{"compound": "orthorhombic Pd₃Pt₂AuIn₆", "space_group": "Immm", "method": "PET-OMat-S (machine-learned potential)", "isotropic shear modulus μ (Hill approximation) [GPa]": 25.25, "Young's modulus (Voigt–Reuss–Hill average) [GPa]": 70.22, "maximum zone-centre vibrational frequency of the computational cell [1/cm]": 154.8, "mixing energy relative to PdPtIn₂ and PdAuIn₂ in the Fm3̄m structure [meV atom⁻¹]": -1.049, "Poisson's ratio (Voigt–Reuss–Hill average)": 0.390, "longitudinal acoustic velocity (polycrystalline average) [km/s]": 3.437}